Simulation summary

r2SCAN meta-GGA run on cubic LiRh₂Ge [Fm3̄m, no. 225] finished: lowest principal value of ρe-ph at 300 K from the r2SCAN functional = 3.53 micro-ohm cm, ratio of the largest to the smallest principal resistivity calculated with r2SCAN = 1, ρph(77 K) from Ziman's formula with r2SCAN = 0.48 micro-ohm cm, phonon-limited temperature coefficient of resistivity α (r2SCAN, 300 K) = 0.38 % per K, Drude relaxation time at 300 K = 34.8 fs, r2SCAN plasma frequency = 6.32 eV
r2SCAN meta-GGA run on tetragonal Ni₄Be₂H [P4/mmm, no. 123] finished: lowest principal value of ρe-ph at 300 K from the r2SCAN functional = 6.05 micro-ohm cm, ratio of the largest to the smallest principal resistivity calculated with r2SCAN = 1.5, ρph(77 K) from Ziman's formula with r2SCAN = 0.62 micro-ohm cm, phonon-limited temperature coefficient of resistivity α (r2SCAN, 300 K) = 0.466 % per K, electron transport lifetime τtr at 300 K (Drude model, r2SCAN) = 29.9 fs, r2SCAN plasma frequency = 4.90 eV
r2SCAN meta-GGA run on rhombohedral Sc₂N [R3̄m, no. 166] finished: lowest principal value of ρe-ph at 300 K from the r2SCAN functional = 24.25 micro-ohm cm, ratio of the largest to the smallest principal resistivity calculated with r2SCAN = 3.93, ρph(77 K) from Ziman's formula with r2SCAN = 2.05 micro-ohm cm, phonon-limited temperature coefficient of resistivity α (r2SCAN, 300 K) = 0.44 % per K, electron transport lifetime τtr at 300 K (Drude model, r2SCAN) = 12.1 fs, r2SCAN plasma frequency = 3.54 eV
r2SCAN meta-GGA run on orthorhombic LaSn [Cmcm, no. 63] finished: lowest principal value of ρe-ph at 300 K from the r2SCAN functional = 31.82 micro-ohm cm
r2SCAN meta-GGA run on NbZn2Ga [P42/mmc] finished: lowest principal value of ρe-ph at 300 K from the r2SCAN functional = 6.79 micro-ohm cm, ratio of the largest to the smallest principal resistivity calculated with r2SCAN = 1.04, Ziman resistivity ρe-ph at T = 77 K = 0.86 micro-ohm cm, phonon-limited temperature coefficient of resistivity α (r2SCAN, 300 K) = 0.37 % per K, electron transport lifetime τtr at 300 K (Drude model, r2SCAN) = 27.9 fs, r2SCAN plasma frequency = 5.01 eV
r2SCAN meta-GGA run on hexagonal LiScB₂C₂ [P6̄m2, no. 187] finished: lowest principal value of ρe-ph at 300 K from the r2SCAN functional = 9.52 micro-ohm cm, ratio of the largest to the smallest principal resistivity calculated with r2SCAN = 2.26, ρph(77 K) from Ziman's formula with r2SCAN = 0.23 micro-ohm cm, relative temperature coefficient of the electron-phonon resistivity, d(ln ρ)/dT, at 300 K = 0.58 % per K, electron transport lifetime τtr at 300 K (Drude model, r2SCAN) = 21.1 fs, r2SCAN plasma frequency = 4.45 eV
r2SCAN meta-GGA run on YbZn5 [P6/mmm] finished: lowest principal value of ρe-ph at 300 K from the r2SCAN functional = 9.66 micro-ohm cm, ratio of the largest to the smallest principal resistivity calculated with r2SCAN = 1.33, ρph(77 K) from Ziman's formula with r2SCAN = 2.23 micro-ohm cm, phonon-limited temperature coefficient of resistivity α (r2SCAN, 300 K) = 0.349 % per K
r2SCAN meta-GGA run on trigonal Lu₃As₂Te [P3̄m1, no. 164] finished: lowest principal value of ρe-ph at 300 K from the r2SCAN functional = 14.50 micro-ohm cm, ratio of the largest to the smallest principal resistivity calculated with r2SCAN = 2.85, ρph(77 K) from Ziman's formula with r2SCAN = 3.33 micro-ohm cm, phonon-limited temperature coefficient of resistivity α (r2SCAN, 300 K) = 0.353 % per K, electron transport lifetime τtr at 300 K (Drude model, r2SCAN) = 20.1 fs, r2SCAN plasma frequency = 3.63 eV
r2SCAN meta-GGA run on tetragonal Y₂PSe [P4/mmm, no. 123] finished: lowest principal value of ρe-ph at 300 K from the r2SCAN functional = 16.86 micro-ohm cm, ratio of the largest to the smallest principal resistivity calculated with r2SCAN = 1.04, ρph(77 K) from Ziman's formula with r2SCAN = 2.49 micro-ohm cm, phonon-limited temperature coefficient of resistivity α (r2SCAN, 300 K) = 0.367 % per K, electron transport lifetime τtr at 300 K (Drude model, r2SCAN) = 11.3 fs, r2SCAN plasma frequency = 5.00 eV
r2SCAN meta-GGA run on tetragonal Zr₂Cu [I4/mmm, no. 139] finished: lowest principal value of ρe-ph at 300 K from the r2SCAN functional = 31.67 micro-ohm cm, ratio of the largest to the smallest principal resistivity calculated with r2SCAN = 1.31, ρph(77 K) from Ziman's formula with r2SCAN = 6.83 micro-ohm cm, phonon-limited temperature coefficient of resistivity α (r2SCAN, 300 K) = 0.348 % per K, electron transport lifetime τtr at 300 K (Drude model, r2SCAN) = 9.7 fs, r2SCAN plasma frequency = 3.83 eV
r2SCAN meta-GGA run on orthorhombic Zr₂Be₃Si [Pmmn, no. 59] finished: lowest principal value of ρe-ph at 300 K from the r2SCAN functional = 23.43 micro-ohm cm, ratio of the largest to the smallest principal resistivity calculated with r2SCAN = 1.11, ρph(77 K) from Ziman's formula with r2SCAN = 2.31 micro-ohm cm, relative temperature coefficient of the electron-phonon resistivity, d(ln ρ)/dT, at 300 K = 0.429 % per K, electron transport lifetime τtr at 300 K (Drude model, r2SCAN) = 12.1 fs, r2SCAN plasma frequency = 4.07 eV